Formula	Space group	Functional	Result
ordered NaSn0.5Si0.5S2	Pmn2_1	r2SCAN+rVV10	principal EFG component V_zz at the Si site 1.50 ×10²¹ V/m²; Si quadrupolar asymmetry parameter η_Q 0.47
UNiPbO6	P312	r2SCAN+U	principal EFG component V_zz at the Pb site -1.74 ×10²¹ V/m²; Pb quadrupolar asymmetry parameter η_Q 0.00; principal EFG component V_zz at the Ni site -0.88 ×10²¹ V/m²; Ni quadrupolar asymmetry parameter η_Q 0.00; size of the Ni NMR quadrupolar coupling C_Q 3.43 MHz; max. NQR freq. (Ni) 1.72 MHz
CdP6N12H4	Cmce	r2SCAN	principal EFG component V_zz at the Cd site -4.77 ×10²¹ V/m²; Cd quadrupolar asymmetry parameter η_Q 0.24; principal EFG component V_zz at the H site 3.33 ×10²¹ V/m²; H quadrupolar asymmetry parameter η_Q 0.18; size of the H NMR quadrupolar coupling C_Q 0.230 MHz; max. NQR freq. (H) 0.183 MHz
Bi2Sr2O2Se3	C2/m	r2SCAN	principal EFG component V_zz at the Sr site 5.42 ×10²¹ V/m²; Sr quadrupolar asymmetry parameter η_Q 0.52; size of the Sr NMR quadrupolar coupling C_Q 40.0 MHz; max. NQR freq. (Sr) 6.52 MHz; principal EFG component V_zz at the Bi site -34.8 ×10²¹ V/m²; Bi quadrupolar asymmetry parameter η_Q 0.11
Co3Cd2O8	P-1	r2SCAN+U	principal EFG component V_zz at the Cd site -6.27 ×10²¹ V/m²; Cd quadrupolar asymmetry parameter η_Q 0.48
Hf3SrAs4	P6_3/mmc	r2SCAN	principal EFG component V_zz at the Sr site -4.53 ×10²¹ V/m²; Sr quadrupolar asymmetry parameter η_Q 0.00; size of the Sr NMR quadrupolar coupling C_Q 33.4 MHz; max. NQR freq. (Sr) 5.57 MHz
ScTl3Sb2S6	C2/m	r2SCAN+rVV10	principal EFG component V_zz at the Sc site 0.75 ×10²¹ V/m²; Sc quadrupolar asymmetry parameter η_Q 0.35; size of the Sc NMR quadrupolar coupling C_Q 3.99 MHz; max. NQR freq. (Sc) 0.845 MHz; principal EFG component V_zz at the Sb site -0.45 ×10²¹ V/m²; Sb quadrupolar asymmetry parameter η_Q 0.34
Cd2TlNaO4	I4/mmm	r2SCAN	principal EFG component V_zz at the Na site 1.14 ×10²¹ V/m²; Na quadrupolar asymmetry parameter η_Q 0.00; size of the Na NMR quadrupolar coupling C_Q 2.86 MHz; max. NQR freq. (Na) 1.43 MHz; principal EFG component V_zz at the Tl site -20.8 ×10²¹ V/m²; Tl quadrupolar asymmetry parameter η_Q 0.00
AgNdP4O12	P2_1/c	r2SCAN	principal EFG component V_zz at the Ag site 4.21 ×10²¹ V/m²; Ag quadrupolar asymmetry parameter η_Q 0.38
GdY2Mg3ZnGa2	Amm2	r2SCAN	principal EFG component V_zz at the Zn site -0.28 ×10²¹ V/m²; Zn quadrupolar asymmetry parameter η_Q 0.32; size of the Zn NMR quadrupolar coupling C_Q 0.828 MHz; max. NQR freq. (Zn) 0.244 MHz; principal EFG component V_zz at the Ga site -4.39 ×10²¹ V/m²; Ga quadrupolar asymmetry parameter η_Q 0.09
Al2Au4Sc3	C2/m	r2SCAN	principal EFG component V_zz at the Al site 3.83 ×10²¹ V/m²; Al quadrupolar asymmetry parameter η_Q 0.30; size of the Al NMR quadrupolar coupling C_Q 13.6 MHz; max. NQR freq. (Al) 4.01 MHz
YSc2Ni9	R-3m	r2SCAN	principal EFG component V_zz at the Y site 6.35 ×10²¹ V/m²; Y quadrupolar asymmetry parameter η_Q 0.00; principal EFG component V_zz at the Sc site 0.41 ×10²¹ V/m²; Sc quadrupolar asymmetry parameter η_Q 0.00; size of the Sc NMR quadrupolar coupling C_Q 2.19 MHz; max. NQR freq. (Sc) 0.470 MHz
Tl3MnSb2S6	P-1	r2SCAN	principal EFG component V_zz at the Mn site 1.23 ×10²¹ V/m²; Mn quadrupolar asymmetry parameter η_Q 0.75; size of the Mn NMR quadrupolar coupling C_Q 9.78 MHz; max. NQR freq. (Mn) 2.69 MHz; principal EFG component V_zz at the Sb site -13.7 ×10²¹ V/m²; Sb quadrupolar asymmetry parameter η_Q 0.08
RuMnBaAs2	I-4m2	r2SCAN	principal EFG component V_zz at the As site 3.19 ×10²¹ V/m²; As quadrupolar asymmetry parameter η_Q 0.46; size of the As NMR quadrupolar coupling C_Q 24.0 MHz; max. NQR freq. (As) 12.4 MHz
Na3Mg2RhO6	C2/m	r2SCAN	principal EFG component V_zz at the Mg site 0.60 ×10²¹ V/m²; Mg quadrupolar asymmetry parameter η_Q 0.06; size of the Mg NMR quadrupolar coupling C_Q 2.88 MHz; max. NQR freq. (Mg) 0.862 MHz; principal EFG component V_zz at the Rh site 12.3 ×10²¹ V/m²; Rh quadrupolar asymmetry parameter η_Q 0.01
Zn3InGa3	P63/mmc	r2SCAN	principal EFG component V_zz at the Zn site -1.34 ×10²¹ V/m²; Zn quadrupolar asymmetry parameter η_Q 0.37; size of the Zn NMR quadrupolar coupling C_Q 3.94 MHz; max. NQR freq. (Zn) 1.15 MHz; principal EFG component V_zz at the In site -4.66 ×10²¹ V/m²; In quadrupolar asymmetry parameter η_Q 0.00